Calculated properties

- MoW6 (space group No. 148), (10-11)-oriented surface: r²SCAN vacuum work function 4.22 eV
- CuLaNiSn2 (space group No. 129), (112)-oriented surface, no spin: r²SCAN vacuum work function 3.95 eV
- Hf6CN2 (space group C2/m), (10-1) surface: r²SCAN vacuum work function 3.63 eV
- Al5Ca (space group No. 191), (21-31)-oriented surface: r²SCAN+rVV10 vacuum work function 3.91 eV
- Cu2RhZr (space group No. 139), (112)-oriented surface: r²SCAN+rVV10 vacuum work function 4.54 eV
- CrB-type niobium monoboride (space group No. 63), (131)-oriented surface: r²SCAN vacuum work function 3.50 eV [experiment: NbB (Cmcm): work function 3.61 eV (298 K)]
- Ca2In2NSr2 (space group No. 141), (101)-oriented surface: r²SCAN vacuum work function 2.50 eV
- As2CuSb (space group No. 122), (001)-oriented surface: r²SCAN+rVV10 vacuum work function 4.55 eV